Computed values

| crystal | space group | theory | result |
|---|---|---|---|
| Ag3PtAlGa | Pm | r2SCAN | average volume per atom 16.2 Å^3/atom |
| Zn6S5Te | C2 | LDA | effective mass of electrons 0.13 mₑ |